Simulation summary

amorphous InGaZnO4 (cooled at 3 K/ps), O atom (bonded to 3 In and 1 Ga; 3.14 Å from the defect) at interstitial H (charge -1; as H on metal; nearest metals Zn at 1.8 Å, Zn at 2.0 Å, Ga at 2.0 Å, Ga at 2.8 Å and Zn at 3.1 Å) | r²SCAN (remark: such values missed their lab check; a learned potential made the glass; usually not the lowest form at this charge) | electric quadrupole coupling constant C_Q of the O-17 nucleus: -2.34 MHz | electric-field-gradient (EFG) asymmetry η: 0.60
an adlayer of atomic P on Al/Ir-terminated IrAl(110), 1.02 nm² cell | optB88-vdW//rev-vdW-DF2 (remark: not checked against measurements) | average formation energy per adsorbate at a coverage of 1.0 nm⁻², relative to gas-phase PH3 and H2: -1.25 eV | average formation energy per adsorbate at a coverage of 3.9 nm⁻², relative to gas-phase PH3 and H2: -1.11 eV | average formation energy per adsorbate at a coverage of 5.9 nm⁻², relative to gas-phase PH3 and H2: -1.04 eV | average formation energy per adsorbate at a coverage of 7.8 nm⁻², relative to gas-phase PH3 and H2: -0.89 eV | average formation energy per adsorbate at a coverage of 9.8 nm⁻², relative to gas-phase PH3 and H2: -0.81 eV | average formation energy per adsorbate at a coverage of 11.7 nm⁻², relative to gas-phase PH3 and H2: -0.74 eV
W2 adsorbed on single-layer 1T-HfS2, best structure from the search, no reaction with the substrate | HSE06+D3(BJ)//r²SCAN+rVV10 (remark: the same calculation in r2SCAN+rVV10 missed its lab check; rests on an intact structure that is metastable against reacting with the surface) | average adatom–adatom binding energy per atom of the cluster, isolated-adatom reference (positive = attractive): -0.52 eV | E_(N−1) + E1 − EN (adsorbed clusters and isolated adatom): -1.04 eV | binding energy per atom relative to free atoms (positive = bound): 3.96 eV
bare Pt(111), one impact of a neutral 14.3 eV Xe atom, incident at 45° from the normal, on a line that passes 1.17 Å from Pt at the top and 1.94 Å from Pt at the top, slab at 0 K | r²SCAN molecular dynamics (remark: one trajectory, not a mean) | depth of the lowest point of the Xe trajectory below the topmost target atom (negative above it): -1.67 Å | minimum projectile–Pt separation during the impact: 2.00 Å | maximum E_recoil over all Pt atoms of the slab: 4.44 eV
Zr5CuSb3 (P6_3/mcm, hexagonal), after r2SCAN structural relaxation | PBEsol | ρλ along the a axis at constant λ: 45.9 ×10⁻¹⁶ Ω m² | resistivity–mean free path product for transport along c, constant-λ approximation: 11.9 ×10⁻¹⁶ Ω m² | resistivity-mean free path product ρλ in the constant-λ approximation (from the orientationally averaged conductivity): 23.6 ×10⁻¹⁶ Ω m²
bare Mo(110), Cl atom (bonded to Al, and to Mo of the surface) of intact adsorbed AlCl3, coverage 0.89 per nm² | r²SCAN on r²SCAN+rVV10 geometries (remark: at best metastable, as a reacted form is lower) | net Bader charge of the chlorine atom in the ground state: -0.77 e | Bader charge of Cl with the core hole (hole charge included): -0.12 e | extra electrons in the adsorbate's Bader volumes with the core hole relative to the ground state (overestimate of charge transfer): 0.69
gaseous Cr(CO)4⁻, doublet, anion of: tetracarbonylchromium | B2GP-PLYP-D3(BJ)//ωB97X-D3(BJ) (remark: spin-contaminated) | relative electronic energy of the quartet state (doublet = 0): 1.35 eV
pseudomorphic Co on Mo(110), 3 monolayers | r²SCAN+rVV10 | work function: 4.37 eV | shortest interfacial bond length to substrate Mo: 2.57 Å | first-layer Bader charge per atom: -0.13 e | absolute Hirshfeld spin moment per atom of the top layer: 2.03 μB | top-layer εd relative to EF: -1.70 eV
dried amorphous SiO2 substrate with exposed, strained silicon sites and 1.4 × 10¹⁴ free OH groups per cm², surface Si atom (bonded to 4 O, and to O of the adsorbate; 1.5 Å below the adsorbate-free surface's top heavy atom) beside intact adsorbed HCOOH, 0.69 nm⁻² coverage | r²SCAN on r²SCAN+rVV10 geometries (remark: one small patch, and a learned potential made the glass; the surface is metastable, as it has a lower form; at best metastable, as a reacted form is lower) | net Bader charge of the silicon atom in the ground state: 3.22 e | Bader charge of Si with the core hole (hole charge included): 3.34 e
gas-phase dissociation Ti(NMe2)2(OH)2 → Ti(NMe2)2(OH) + OH | r²SCAN-D4//ωB97X-D3(BJ) (remark: not checked against measurements) | bond dissociation energy D_0: 4.89 eV
3C-SiC, Ca_Si center | DD-RSH-CAM (remark: a charge may not be stable) | trap level Et − Ev (-1/-2): 1.93 eV | trap depth Ec − Et (-1/-2): 0.51 eV
V_O–H complex near the a-Al2O3/bixbyite In2O3(001) interface, in the bixbyite In2O3 region, d = 2.4 Å from interface 1 | HSE06 (remark: one site in one model; the passivant doesn't stay bonded at the defect; its depth differs with its charge; not checked against measurements) | binding energy (positive if bound) relative to interstitial H 7.3 Å into the bixbyite In2O3 (Fermi level at the VBM of bixbyite In2O3): -0.02 eV | binding energy (positive if bound) relative to interstitial H 7.3 Å into the bixbyite In2O3 (Fermi level at mid-gap of bixbyite In2O3): -0.02 eV